Computed values

At the HSE06 on r²SCAN geometries level, a Ga atom (bonded to 4 O; 3.67 Å from the defect) at an O vacancy with one H 3.0 Å away (charge -1; as H on metal; the missing O was bonded to 3 Ga; the metals nearest to the vacant site are Ga at 1.4 Å, Ga at 1.7 Å, Ga at 2.2 Å, Ga at 3.5 Å and Ga at 3.5 Å) in amorphous ternary oxide containing indium and gallium in a mole ratio of 1 to 5 (remark: such values missed their lab check; a learned potential made the glass; metals trap two of the electrons, and in HSE06 such forms are almost never as stable as charge +1; includes a lasting rearrangement of the glass) shows a ⁷¹Ga quadrupolar coupling constant C_Q of -12.9 MHz.
At the LAK on r²SCAN geometries level, a Ga atom (bonded to 5 O; 2.52 Å from the defect) at an O vacancy (charge +2; the missing O was bonded to 2 Ga and 1 Zn; nearest metals Zn at 2.4 Å, Ga at 2.5 Å, Ga at 2.8 Å, Ga at 2.9 Å and Zn at 3.3 Å) in amorphous ternary oxide containing gallium and zinc in a mole ratio of 2 to 1 (remark: such values missed their lab check; a learned potential made the glass) shows a ⁷¹Ga quadrupolar coupling constant C_Q of 24.5 MHz.
At the HSE06 on r²SCAN geometries level, a Ga atom (bonded to 4 O; 2.64 Å from the defect) at interstitial H (charge -1; as a hydroxyl; nearest metals Ga at 2.5 Å, Ga at 2.5 Å, Ga at 2.5 Å, Ga at 2.6 Å and In at 2.8 Å) in amorphous In-Ga oxide (In:Ga = 1:2) (remark: such values missed their lab check; a learned potential made the glass; metals trap two of the electrons, and in HSE06 such forms are almost never as stable as charge +1; includes a lasting rearrangement of the glass) shows a ⁷¹Ga quadrupolar coupling constant C_Q of 20.3 MHz.
At the r2SCAN level, a Ga atom (bonded to 5 O; to 4 O without the defect; 3.92 Å from the defect) at an O vacancy (charge +2; the missing O was bonded to 2 Ga and 2 Zn; nearest metals Ga at 1.9 Å, Zn at 2.2 Å, Zn at 2.3 Å, Ga at 3.3 Å and Zn at 3.6 Å) in amorphous ternary oxide containing gallium and zinc in a mole ratio of 1 to 1 (remark: such values missed their lab check; a learned potential made the glass; includes a lasting rearrangement of the glass) shows a ⁷¹Ga quadrupolar coupling constant C_Q of 18.4 MHz and an electric field gradient asymmetry parameter of 0.63.
At the HSE06 on r²SCAN geometries level, a Ga atom (bonded to 4 O; 2.53 Å from the defect) at interstitial H (charge +1; as a hydroxyl; nearest metals Ga at 2.5 Å, Ga at 2.6 Å, Ga at 3.1 Å, Ga at 3.4 Å and Ga at 3.5 Å) in amorphous ternary oxide containing gallium and zinc in a mole ratio of 5 to 1 (remark: such values missed their lab check; a learned potential made the glass) shows a ⁷¹Ga quadrupolar coupling constant C_Q of -19.7 MHz.
At the LAK on r²SCAN geometries level, a Ga atom (bonded to 5 O at 1.82 to 2.14 Å) in amorphous In-Ga-Zn oxide (In:Ga:Zn = 1:4:1) (defect-free, quenched sample 5) (remark: such values missed their lab check; a learned potential made the glass) shows a ⁷¹Ga quadrupolar coupling constant C_Q of -13.7 MHz.
According to r2SCAN, a Ga atom (bonded to 4 O; 3.88 Å from the defect) at an O vacancy (charge 0; the missing O was bonded to 1 In and 2 Ga; nearest metals Ga at 1.6 Å, In at 1.7 Å, Ga at 2.2 Å, Zn at 2.9 Å and In at 3.1 Å) in a-InGaZnO (In:Ga:Zn = 2:3:1) (remark: such values missed their lab check; a learned potential made the glass) has a ⁷¹Ga quadrupolar coupling constant C_Q of -23.8 MHz and an electric field gradient asymmetry parameter of 0.63.
At the r2SCAN level, a Ga atom (bonded to 4 O; 3.25 Å from the defect) at interstitial H (charge +1; as a hydroxyl; nearest metals Ga at 2.4 Å, Ga at 2.7 Å, Ga at 3.1 Å, Ga at 3.3 Å and Ga at 3.3 Å) in glassy Ga2O3 (remark: such values missed their lab check; a learned potential made the glass) shows a ⁷¹Ga quadrupolar coupling constant C_Q of 25.3 MHz and an electric field gradient asymmetry parameter of 0.34.